{"formula": "SiC", "sg": "P63mc, hexagonal", "case": "F dopant on the C sublattice at the Si core of the 30° Shockley partial on the basal plane, 4H polytype, Burgers vector 1/3⟨1-100⟩, line along ⟨11-20⟩, glide plane (0001), core structure: glide set, with its core atoms paired along the line, one defect per 12.3 Å of line", "xc": "dielectric-dependent r2SCAN hybrid on r2SCAN geometries", "remark": "the same calculation in r2SCAN missed its lab check in Si", "E_b to the dislocation (q = +1, E_b > 0 attractive) [eV]": 1.88}
{"formula": "reaction Mo(CH2CHCH2)Cp(CO)2* + H* → Mo(CH2CHCH2)(CO)2* + CpH* on Mo(321)", "xc": "optB88-vdW//rev-vdW-DF2", "remark": "this method puts whole depositions too far uphill", "reaction energy at infinite separation of the adsorbed species [eV]": -0.48}
{"formula": "N on O's site in amorphous In-Ga-Zn oxide (In:Ga:Zn = 5:1:3)", "case": "at an O site originally bonded to Ga at 1.79 Å, Zn at 1.88 Å, In at 2.10 Å", "xc": "DD-PBE0", "remark": "a learned potential made the glass; not checked against measurements, and a related check on crystals missed; a single hole may be bound too weakly; one site in one model", "(+1/0) charge transition level below the CBM [eV]": 0.32, "(0/-1) charge transition level below the CBM [eV]": 0.19, "(+1/0) charge transition level above the VBM [eV]": 2.48, "(0/-1) charge transition level above the VBM [eV]": 2.61}
{"formula": "Al", "sg": "Fm-3m", "case": "cleavage through a sheet of Pt on Al sites in the (111) plane, 3.63 Pt per nm² or 1 per 4 primitive cells of the plane, neutral cell, cut between atomic planes 2.30 Å apart", "xc": "r2SCAN+rVV10 on r2SCAN geometries", "remark": "not checked against measurements", "relaxed work of separation W_sep (both surfaces combined) [J/m²]": 2.22}
{"formula": "bare (001) face of TiSi2 in the C54 structure (Strukturbericht notation)", "case": "reaction Ru(tmm)(CO)3 → Ru(tmm)(CO)2* + CO* (Ru(tmm)(CO)3 = tricarbonyl(trimethylenemethane)ruthenium) at a full inhibitor layer of (dimethylamino)trimethylsilane (bound by SiMe3(NMe2) → SiC3H9* + C2H6N*; 1.3 per nm²), A = 1.57 nm² per cell", "xc": "rev-vdW-DF2//r2SCAN+rVV10", "remark": "not checked against measurements; from a constrained structure, not a true saddle; the inhibitors move aside, over an unknown barrier; the slab has a lower form", "E_TS relative to the separated reactants [eV]": -0.83, "change in transition-state energy on inhibition, inhibited minus uninhibited, most favourable site on each surface [eV]": 1.43}
{"formula": "gaseous TeI2", "case": "name: tellurium diiodide", "xc": "B2GP-PLYP-D3(BJ)//ωB97X-D3(BJ)", "remark": "not checked against measurements; probably a little low, as the bonds to iodine come out too short", "vertical electron affinity [eV]": 1.26, "vertical detachment energy of the anion [eV]": 3.32}
{"formula": "bare Si(100), with buckled dimers (p(2×2))", "case": "etch step NF3(g) → F (on 1 Si) + NF2 (on 1 Si) (NF3 breaking its N-F bond), 1.18 nm² cell", "xc": "transition-state theory on r2SCAN+rVV10", "remark": "not checked against measurements", "base-10 logarithm of the forward rate per unoccupied site in s⁻¹, from the gas at 1 Torr, 25 °C": 3.9, "base-10 logarithm of the forward rate per unoccupied site in s⁻¹, from the gas at 1 Torr, 250 °C": 3.0, "base-10 logarithm of the forward rate per unoccupied site in s⁻¹, from the gas at 1 Torr, 600 °C": 2.7, "log10(k/s⁻¹) from the adsorbed state at 25 °C": 10.8, "log10(k/s⁻¹) from the adsorbed state at 250 °C": 11.6, "log10(k/s⁻¹) from the adsorbed state at 600 °C": 12.0}
{"formula": "a-InGaZnO4 cooled at a rate of 3 × 10¹² K/s", "case": "Ga atom (bonded to 4 O at 1.80 to 1.89 Å), defect-free, melt-quenched sample 2", "xc": "r2SCAN", "remark": "such values missed their lab check; a learned potential made the glass", "⁷¹Ga quadrupole coupling C_Q (eQV_zz/h) [MHz]": 19.1, "asymmetry parameter η of the electric field gradient tensor": 0.64}
{"formula": "clean TiN(100) versus NH2/NH-terminated amorphous Si3N4 (4.3 and 4.3 nm⁻², respectively)", "case": "initial uptake of ZrCl4 with no inhibitor, precursor partial pressure 10 Pa", "xc": "transition-state theory on r2SCAN+rVV10 (no better than guessing on published processes)", "remark": "this method missed its lab check on sticking probabilities; first steps on ideal surfaces, not a film's selectivity; one patch of a glass that a learned potential made; the slab has a lower form; this approach missed its lab check on selectivity; uptake on Si3N4 may be too high; uptake on TiN(100) may be too high", "log10 of the uptake rate on TiN(100) over that on Si3N4 at 150 °C": 0.0, "log10 of the uptake rate on TiN(100) over that on Si3N4 at 250 °C": 0.0, "log10 of the uptake rate on TiN(100) over that on Si3N4 at 350 °C": 0.0}
{"formula": "amorphous In-Ga-Zn-O (In:Ga:Zn = 1:3:2)", "case": "O atom (bonded to 2 Ga and 2 Zn; 3.95 Å from the defect) at an O vacancy holding two H (charge 0; as two H on metals; the missing O was bonded to 1 In, 1 Ga and 2 Zn; nearest metals Zn at 1.7 Å, Ga at 1.9 Å, Zn at 2.3 Å, In at 2.4 Å and Zn at 3.5 Å)", "xc": "LAK on r2SCAN geometries", "remark": "such values missed their lab check; a learned potential made the glass", "¹⁷O quadrupolar coupling constant C_Q [MHz]": 1.25}
{"formula": "wurtzite GaN", "sg": "P63mc", "case": "Mn on Ga's site, charge 0, spin 2, about C3v symmetry, nucleus: Ga with 4 N at 1.94 to 1.97 Å, 3.17 Å from the atom with the most spin, mean of 3 alike", "xc": "DD-PBE0 on HSE06 geometries", "remark": "the isotropic part lacks core polarization", "isotropic hyperfine parameter a(⁶⁹Ga) [MHz]": 18.7, "⁶⁹Ga anisotropic hyperfine parameter b (A∥ = a + 2b) [MHz]": 1.20}
{"formula": "gaseous OsMe", "case": "name: methylosmium", "xc": "ωB97M-V//ωB97X-D3(BJ)", "remark": "not checked against measurements", "IE_v [eV]": 7.81, "adiabatic ionization potential [eV]": 7.84, "vertical electron affinity [eV]": 0.93}
{"formula": "amorphous Al2O3 with 7.2 OH per nm²", "case": "reaction O-H* + Ru(EtCp)2 → O-Ru(EtCp)* + EtCpH (Ru(EtCp)2 = bis(ethylcyclopentadienyl)ruthenium), 1.11 nm² cell, gas at 10 Pa", "xc": "transition-state theory on r2SCAN+rVV10", "remark": "this method missed its lab check on sticking probabilities; includes a surface proton's move; one patch of a glass that a learned potential made; the slab has a lower form", "k_B T² d ln k/dT for the reaction from the adsorbed state at 250 °C [eV]": 1.97, "log10 A (s⁻¹), reaction from the adsorbed state, 250 °C": 11.4, "decadic logarithm of the rate coefficient in s⁻¹ for reaction out of the adsorbed state at 250 °C": -7.5}
{"formula": "polar orthorhombic Hf0.5Zr0.5O2 whose cation sites are 6.25% Al and 6.25% Y, with 3.12% of the O sites vacant to compensate", "case": "fully relaxed, single Hf14Zr14Al2Y2O62 SQS", "xc": "LDA", "remark": "not checked against measurements", "lattice constant a [Å]": 5.175, "lattice parameter b [Å]": 5.006, "cell parameter c [Å]": 5.014}
{"formula": "HfZrO4", "sg": "Pc", "case": "N on O's site, polar orthorhombic phase, Hf and Zr in alternate (001) planes, charge +2, spin 1/2, on the O site with 2 Hf and 1 Zr at a mean 2.11 Å, about C1 symmetry, nucleus: Zr with 7 O at 2.02 to 2.45 Å, 3.25 Å from the atom with the most spin", "xc": "r2SCAN on HSE06 geometries", "⁹¹Zr nuclear quadrupole coupling constant (NQCC) [MHz]": -56.5, "net unpaired spin inside the atomic Voronoi polyhedron [electrons]": 0.009}
{"formula": "isolated system of two neutral strontium atoms", "case": "lowest state found, E(AB) − E(A) − E(B)", "xc": "scalar-relativistic LDA", "remark": "not checked against measurements", "pair interaction energy at an interatomic distance of 0.7 Å [eV]": 718.1, "pair interaction energy at an interatomic distance of 0.8 Å [eV]": 456.2, "pair interaction energy at an interatomic distance of 0.9 Å [eV]": 301.7, "pair interaction energy at an interatomic distance of 1 Å [eV]": 203.3, "pair interaction energy at an interatomic distance of 1.1 Å [eV]": 139.9, "pair interaction energy at an interatomic distance of 1.2 Å [eV]": 97.20}
{"formula": "zinc-blende AlAs", "sg": "F-43m", "case": "Hf on Al's site, charge +1", "xc": "r2SCAN", "off-center displacement of Hf [Å]": 0.01}
{"formula": "neutral Ca atom interacting with a neutral Ru atom in vacuum", "case": "in the lowest electronic state located", "xc": "scalar-relativistic r2SCAN", "E_HOMO at R = 1.2 Å [eV]": -5.43, "E_HOMO at R = 1.3 Å [eV]": -4.50, "E_HOMO at R = 1.4 Å [eV]": -3.74, "E_HOMO at R = 1.5 Å [eV]": -3.20, "E_HOMO at R = 1.6 Å [eV]": -2.80, "E_HOMO at R = 1.8 Å [eV]": -3.35}
{"formula": "amorphous SiO2 film surface with an areal OH density of 4.1/nm²", "case": "reaction Mo(CO)6 → Mo(CO)5* + CO at a full inhibitor layer of HCOOH (bound by HCOOH + OH* → CHO2* + H2O; 4.1 per nm²), A = 1.45 nm² per cell", "xc": "r2SCAN+rVV10", "remark": "not checked against measurements; an unconfirmed saddle; one patch of a glass that a learned potential made; the slab has a lower form", "E_TS relative to the separated reactants [eV]": 0.90, "activation barrier from the adsorbed state [eV]": 1.45, "change in transition-state energy on inhibition, inhibited minus uninhibited, most favourable site on each surface [eV]": 0.53}
{"formula": "LiPt7", "sg": "Fm-3m", "case": "(110) top surface, current along [1-10], single crystal with fully diffuse surfaces", "xc": "r2SCAN + a Boltzmann size-effect model", "remark": "not checked against measurements; its bulk resistivity comes from a calculation that missed its lab check", "thin-film resistivity at 295 K and 5 nm thickness [μΩ·cm]": 15.3, "thin-film resistivity at 295 K and 10 nm thickness [μΩ·cm]": 13.2, "thin-film resistivity at 295 K and 20 nm thickness [μΩ·cm]": 12.1}
{"formula": "appearance of F⁺ from gaseous TaF4(NH2) under electron impact (co-products: TaF3(NH2) + 2 e⁻)", "xc": "B2GP-PLYP-D3(BJ)//ωB97X-D3(BJ)", "remark": "not checked against measurements", "thermodynamic energy threshold E_thr at 0 K [eV]": 23.66}
{"formula": "bare W(110)", "case": "reaction [C4H10O3P]H* + MoCl5 → [C4H10O3P]MoCl4* + HCl at a full inhibitor layer of butylphosphonic acid (bound by BuPO3H2 → PC4H10O3* + ½ H2; 5.4 per nm²), 1.48 nm² cell", "xc": "rev-vdW-DF2//r2SCAN+rVV10", "remark": "not checked against measurements", "reaction energy between isolated reactants and isolated products [eV]": 0.79}
{"formula": "the reaction cyclo[C(C)CCHCHCHCH]* → CCHCHCHCHCC* on Ru(10-15)", "xc": "r2SCAN+rVV10//rev-vdW-DF2", "remark": "not checked against measurements", "reaction energy at infinite separation of the adsorbed species [eV]": 0.33}
{"formula": "a-HfO2 with 6.7 F/nm²", "case": "reaction Hf* + F* + Sn(acac)2(g) → Hf(acac)* + SnF(acac)(g) at a top Hf atom (originally bonded to 5 F and 1 O), surface area of 1.19 nm² per cell", "xc": "rev-vdW-DF2//r2SCAN+rVV10", "remark": "not checked against measurements; a state may be metastable; one patch of a glass that a learned potential made; the surface is metastable, as it has a lower form", "ΔE_rxn for the ligand-uptake step [eV]": -0.59}
{"formula": "surface reaction TiBr4* + H* → TiBr3* + HBr* on the Al-terminated Al3Ti(110) surface", "xc": "r2SCAN+rVV10//rev-vdW-DF2", "remark": "the same calculation in rev-vdW-DF2 missed its lab check; may include the slab's own magnetism; the program warned about an electronic state; only an estimate, as no saddle converged", "activation energy E_a (reference: reactants adsorbed separately) [eV]": 1.72}
{"formula": "TiN(111) with a full monolayer of O at the next-layer N lattice sites and 1/3 ML H bonded to O", "case": "reaction O-H* + Ru(tmm)(CO)3 → O-Ru(CO)3(tmm·H)* (Ru(tmm)(CO)3 = tricarbonyl(trimethylenemethane)ruthenium) at a full inhibitor layer of trimethoxy(propyl)silane (bound by Si(nPr)(OMe)3 + H* → SiC5H13O2* + CH4O; 1.8 per nm²), A = 1.62 nm² per cell", "xc": "optB88-vdW//r2SCAN+rVV10", "remark": "not checked against measurements", "reaction energy before product desorption, relative to the separated reactants [eV]": 0.53}
{"formula": "a 4-layer stack of WSe2 in AbA BaB AbA BaB stacking", "case": "sites lettered from the bottom, anions in capitals", "xc": "optB86b-vdW", "remark": "not checked against measurements", "vertical distance between the adjacent surface atomic planes of layers 1 and 2, counted from the bottom [Å]": 3.189, "vertical distance between the adjacent surface atomic planes of layers 2 and 3, counted from the bottom [Å]": 3.190, "vertical distance between the adjacent surface atomic planes of layers 3 and 4, counted from the bottom [Å]": 3.189}
{"formula": "cubic SrTiO3", "sg": "Pm-3m", "case": "Cr on Sr's site", "xc": "r2SCAN", "nearest-neighbour Cr–O distance, charge state 0 [Å]": 2.08, "chromium displacement from the lattice site in the 0 charge state [Å]": 0.85}
{"formula": "CH3CH2CH2CH2(ads) on RuAl(100) with Al termination", "xc": "rev-vdW-DF2", "net Bader charge of the adsorbate [e]": -0.83, "change in work function due to adsorption of one adsorbate per 1.07 nm² [eV]": 0.14, "top harmonic vibrational frequency of the adsorbed species [cm^-1]": 3002}
{"formula": "the reactant complex of the gas-phase ligand exchange MoOCl3 + AlH3 → MoH(O)Cl2 + AlH2Cl", "case": "doublet", "xc": "ωB97X-D3(BJ)", "molybdenum–chlorine distance for the bond that the reaction cleaves [Å]": 2.24, "MBO(Mo–Cl) for the bond broken during the reaction": 1.13, "aluminum–hydrogen distance for the bond that the reaction cleaves [Å]": 1.75, "MBO(Al–H) for the bond broken during the reaction": 0.43, "Mo–H distance (bond formed in the reaction) [Å]": 1.87, "MBO of the Mo–H bond that forms in the reaction": 0.49}
{"formula": "hydrogen interstitial in a-Ga2O3", "case": "180-atom model no. 6", "xc": "DD-PBE0 + transition-state theory with r2SCAN prefactors", "remark": "a learned potential made the glass; the activation energy is too high, to judge by measurements", "log10 D_eff [cm²/s] (T = 100 °C, E_F = CBM, trapping at q = -1)": -33.3, "log10 D_eff [cm²/s] (T = 200 °C, E_F = CBM, trapping at q = -1)": -26.6, "log10 D_eff [cm²/s] (T = 300 °C, E_F = CBM, trapping at q = -1)": -22.3, "log10 D_eff [cm²/s] (T = 400 °C, E_F = CBM, trapping at q = -1)": -19.2}
{"formula": "a shorted capacitor of wurtzite AlN (0001) between Ta(110) electrodes", "case": "8 cation planes thick, bcc Ta strained to fit the film, abrupt single-domain model, at the interface that the polarization points toward", "xc": "r2SCAN+rVV10", "remark": "not checked against measurements", "d(outermost film cations–first electrode plane) [Å]": 2.52, "vertical buckling in the electrode's terminating layer at the interface [Å]": 0.28, "electrode Bader charge (half nearest the interface) [e/nm²]": -0.74, "mean Bader charge on the outermost nitrogen atoms of the film [e]": -2.40, "Δz_max of the film's N beyond its outermost cations [Å]": -0.62}